DFT results

Hg3SeTe2 (P3m1), -2.4% uniaxial strain along [0001] | DFT-LDA | strain energy Es: 3.308 meV per atom | longitudinal stress in uniaxial tension (+) or compression (−): -1.354 GPa
SiC (P-6m2) | DFT-LDA | formation enthalpy: -0.10 eV per atom [observed: SiC (3C, F-43m): formation enthalpy = -0.347 eV/atom (300 K)]